DFT results

Q: What does LAK + Boltzmann transport with a constant mean free path give for Rh3Te2 (Cmcm) (after r2SCAN structural relaxation, unit cell with a < c < b) (remark: the same calculation in r2SCAN missed its lab check; the mean Hall coefficient's sign depends on the scattering that is assumed; so anisotropic that a polycrystal's value can lie far from the mean)?
A: The low-field ordinary Hall constant at 295 K for a field applied along the a direction (positive if hole-like) is -4.35 ×10⁻¹⁰ m³/C, the normal Hall coefficient at 295 K (low field along b, negative for n-type conduction) is 1.05 ×10⁻¹⁰ m³/C, the low-field ordinary Hall coefficient RH at 295 K for B ∥ c is 1.23 ×10⁻¹⁰ m³/C and the ordinary RH at 295 K (low-field limit, directional average, negative if electron-like) is -0.692 ×10⁻¹⁰ m³/C.

Q: What does GGA-PBEsol give for La-doped layered hexagonal GaN (8.33% of cation sites, layers held flat) (in-plane lattice fixed to that of wurtzite (0001) at 0% biaxial strain, one Ga44La4N48 special quasirandom structure) (remark: not checked against measurements)?
A: The ΔE relative to the wurtzite film is 480.0 meV per formula unit.

Task: estimate the r²SCAN ΔSCF result for an O atom (neighbours In at 2.11 Å (which has 5 O), In at 2.11 Å (5 O), In at 2.15 Å (5 O), In at 2.30 Å (5 O)) in amorphous In2O3 (a-In2O3) (non-defective cell, melt-quench realization 3) (remark: not checked against measurements; a learned potential made the glass).
Answer: XPS chemical shift ΔEb of the O 1s level relative to its mean in the defect-free film 0.70 eV

Task: estimate the HSE06 hybrid DFT result for B on Se's site in 2H-WSe2 (P63/mmc).
Answer: (0/−) thermodynamic transition level above the valence band edge 0.24 eV and (0/−) thermodynamic transition level below the conduction band edge 1.27 eV

Task: estimate the r²SCAN on r²SCAN+rVV10 geometries result for a free-standing rock-salt (Fm-3m) GaN(110) slab with 16 cation layers (uncovered surfaces) (remark: not checked against measurements).
Answer: E_surf (mean of both faces) 0.73 J/m2, E − E_bulk(wurtzite, P63mc) 1000.8 meV per cation, energy of the crystal that it was cut from relative to the bulk wurtzite (P63mc) phase 929.5 meV per cation and magnitude of the vacuum-level step across the film 0.00 eV

Task: estimate the rev-vdW-DF2 result for the dissociation of adsorbed CH3C(CH2)NH2 into adsorbed CH3C(CH2)NH and H on Cu(111).
Answer: transition-state N–H bond length for the bond being broken 1.67 angstrom, magnitude of the imaginary frequency at the transition state in the rigid-slab approximation 890 cm^-1, total net Bader charge of the adsorbed species in the TS geometry -0.29 e and ΔE_ZPE‡ for the forward reaction -0.24 eV

Q: What does rev-vdW-DF2 give for surface decomposition of CH3C(CH2)N* to CH2C(CH2)N* + H* on the Al termination of θ-CuAl2(001) (remark: not checked against measurements; the surface itself rearranges)?
A: The ΔE_rxn (species adsorbed separately) is -0.14 eV.

Task: estimate the r²SCAN + T-matrix and Boltzmann transport result for a Pd substitutional on Si in β-carborundum (q = +2, defect density 1×10²⁰ cm⁻³, RTA at 300 K, without phonon-carrier scattering) (remark: this method missed its lab check on dopants that give free carriers; the defect's scattering is probably a little low; may not be converged in the phonon mesh).
Answer: frequency below which phonons contribute 50% of κL 2.2 THz and MFP below which phonons contribute 50% of the lattice thermal conductivity 1500 nm

Task: estimate the harmonic transition-state theory on rev-vdW-DF2 result for the reaction CH3* → CH2* + H* on Pt(111) (remark: this method missed its lab check on barriers).
Answer: base-10 logarithm of the forward reaction rate constant in s⁻¹ at 200 °C 5.6, base-10 logarithm of the forward reaction rate constant in s⁻¹ at 300 °C 6.7, base-10 logarithm of the forward reaction rate constant in s⁻¹ at 400 °C 7.5 and log10 of the reverse rate coefficient in s⁻¹ per surface site at 300 °C, for unit coverages of the reacting species 7.4

Q: What does rev-vdW-DF2 give for SiMe2(NMe2)2 adsorbed on bare Ti(0001) (molecular adsorption, coverage 0.84 nm⁻²) (remark: the same calculation in r2SCAN+rVV10 missed its lab check; the program warned about an electronic state; at best metastable, as a reacted form is lower in r2SCAN+rVV10)?
A: The E_ads (negative for stable adsorption) is -1.61 eV.

Q: What does B2GP-PLYP-D3(BJ)//ωB97X-D3(BJ) give for the gas-phase ion-pair formation e⁻ + Pt(C2H4)(CO)2 → Pt(CO)2⁻ + C2H4⁺ + e⁻ (remark: not checked against measurements)?
A: The thermochemical onset at 0 K is 10.54 eV.

Task: estimate the r2SCAN meta-GGA result for an O atom (neighbours Zn at 2.05 Å (which has 4 O), Zn at 2.07 Å (4 O), In at 2.15 Å (4 O), In at 2.17 Å (5 O); 2.92 Å from the defect) at an O vacancy (charge +1; the missing O was bonded to 3 In and 1 Ga; nearest metals In at 2.4 Å, In at 2.4 Å, In at 2.6 Å, Ga at 2.9 Å and Zn at 3.1 Å) in amorphous indium gallium zinc oxide with an atomic ratio of In:Ga:Zn = 1:2:1 (remark: not checked against measurements; a learned potential made the glass; it may ionize in a larger cell; this form is never the stable one in HSE06).
Answer: isotropic hyperfine interaction constant of the ¹⁷O nucleus -97.0 MHz, smallest-magnitude principal value of the ¹⁷O hyperfine tensor -83.0 MHz, ¹⁷O hyperfine tensor eigenvalue of second-largest magnitude -84.0 MHz and ¹⁷O hyperfine principal value (largest in magnitude) -123 MHz

Q: What does r²SCAN+rVV10//rev-vdW-DF2 give for the surface reaction TaCl5(ads) + SiH3(ads) → TaCl4(ads) + SiH3Cl(ads) on Si-terminated TaSi2(10-12) (remark: this method puts whole depositions too far uphill)?
A: The ΔE_rxn (species adsorbed separately) is 0.11 eV.

Q: What does ωB97M-V/SMD//B3LYP-D4 give for the second transition state in the aqueous cleavage of the Si-O bond of SiH(OH)2-OSiH3 (a cluster model of hydrogen silsesquioxane) by OH⁻ (3 further explicit waters, etchant at 1 mol/L, associative path; at this point: Si-O breaks)?
A: The Wiberg bond index of the Si–O bond to the leaving group is 0.24, the charge of the central Si in Knizia's intrinsic atomic orbital scheme is 1.65 e and the net atomic charge of the leaving O from IAO population analysis is -1.03 e.

Task: estimate the r²SCAN-D4//ωB97X-D3(BJ) result for the gas-phase dissociative electron attachment e⁻ + SiH3(OtBu) → SiH2(OtBu) + H⁻ (remark: not checked against measurements).
Answer: thermochemical onset at 0 K 3.03 eV

Task: estimate the transition-state theory with Eckart tunneling on r²SCAN-D4//ωB97X-D3(BJ) result for the gas-phase oxidative addition Ir(C2H4)(acac) + NH3 → IrH(C2H4)(acac)(NH2) (acac: acetylacetonate) (remark: the same calculation in ωB97M-V missed its lab check on rates; overstated, as the saddle lies below the reactants; may be far slower at low pressure; the pair may be trapped as a complex).
Answer: log₁₀ of the rate coefficient in cm³ molecule⁻¹ s⁻¹ at 100 °C in the high-pressure limit -9.3, log₁₀ of the rate coefficient in cm³ molecule⁻¹ s⁻¹ at 200 °C in the high-pressure limit -9.2, log₁₀ of the rate coefficient in cm³ molecule⁻¹ s⁻¹ at 300 °C in the high-pressure limit -9.2 and log₁₀ of the rate coefficient in cm³ molecule⁻¹ s⁻¹ at 400 °C in the high-pressure limit -9.2

Task: estimate the PBEsol on HSE06 geometries result for Al on Zn's site next to a vacancy of In in InGaZnO4 (P2/m) (Ga and Zn ordered in rows, charge -1, spin 1/2, on the In site with 6 O at a mean 2.19 Å, about Cs symmetry).
Answer: N↑ − N↓ summed over all Al atoms 0.00 electrons, N↑ − N↓ summed over all Ga atoms 0.00 electrons, N↑ − N↓ summed over all In atoms -0.01 electrons, N↑ − N↓ summed over all O atoms 0.95 electrons and N↑ − N↓ summed over all Zn atoms 0.06 electrons

Task: estimate the HSE06 hybrid DFT result for a Mg substitutional on Al in sapphire (aluminium oxide) (charge 0, spin 1/2, about C1 symmetry, nucleus: O with 3 Al at 1.81 to 1.93 Å and 1 Mg at 1.94 Å, 2.95 Å from the atom with the most spin).
Answer: smallest-magnitude principal value of the ¹⁷O hyperfine tensor 2.36 MHz, ¹⁷O A-tensor eigenvalue of intermediate magnitude 2.39 MHz, largest-magnitude principal value of the ¹⁷O hyperfine tensor -8.62 MHz and core spin-polarisation contribution to A_iso(¹⁷O) 2.82 MHz

Q: What does LAK + Boltzmann transport with a constant mean free path give for Ni2ZrSi2 (I4/mmm) (r2SCAN-optimized geometry) (remark: the same calculation in r2SCAN missed its lab check)?
A: The Hall carrier density at 295 K from the absolute value of the average Hall coefficient is 8.64 ×10²² cm⁻³ and the carrier Hall mobility normalised to a mean free path of 1 nm at 295 K is 0.741 cm2/V·s.

Q: What does unimolecular rate theory on ωB97M(2)//PBE0-D3(BJ) give for gaseous MoOI2 (N2 bath gas at 100 Pa, reactant at 10 Pa) (remark: the same calculation in ωB97M-V missed its lab check on main-group rates)?
A: The upper-limit log10 k_tot (k_tot in s⁻¹), single-step unimolecular dissociation, all channels, 100 °C is -29.4, the upper-limit log10 k_tot (k_tot in s⁻¹), single-step unimolecular dissociation, all channels, 200 °C is -20.6, the upper-limit log10 k_tot (k_tot in s⁻¹), single-step unimolecular dissociation, all channels, 300 °C is -15.0 and the upper-limit log10 k_tot (k_tot in s⁻¹), single-step unimolecular dissociation, all channels, 400 °C is -11.1.

Q: What does ωB97M-V//ωB97X-D3(BJ) give for the gas-phase dissociation ZnHCl → ZnH + Cl (remark: not checked against measurements)?
A: The 0 K bond dissociation energy is 4.65 eV.

Q: What does r2SCAN meta-GGA give for the V_Si–O complex in titanium disilicide (Fddd) (O coordinated by 1 Si and 2 Ti)?
A: The QTAIM atomic charge q(O) is -1.47 e and the Bader atomic volume of oxygen is 11.4 Å^3.

Q: What does transition-state theory on r²SCAN+rVV10 give for the reaction [C4H3N]H* + Hf(NMe2)4 → [C4H3N]Hf(NMe2)3* + HNMe2 (Hf(NMe2)4 = tetrakis(dimethylamido)hafnium) at a full inhibitor layer of pyrrole (bound by pyrrole → C4H4N* + ½ H2; 4.7 per nm²), less one molecule per cell, on clean W(110) (1.48 nm² slab cell, gas phase at 10 Pa) (remark: not checked against measurements; with estimated vibrations)?
A: The Arrhenius Ea of the reaction from the adsorbed state at 250 °C is 0.04 eV, the log10 of the forward prefactor in s⁻¹ at 250 °C, with the adsorbed state as the initial state is 8.5, the log10 of the rate constant from the adsorbed state in s⁻¹ at 250 °C is 8.1, the log10 of the reverse rate constant in s⁻¹ at 250 °C is 8.6 and the log10 of the fraction of impinging molecules that react at 250 °C is -0.8.

Task: estimate the ωB97M-V//ωB97X-D3(BJ) result for gaseous CCl2BrI (name: bromodichloroiodomethane) (remark: not checked against measurements).
Answer: vertical electron affinity (VEA) 0.68 eV, adiabatic electron affinity 1.76 eV and vertical detachment energy (VDE) of the anion 2.83 eV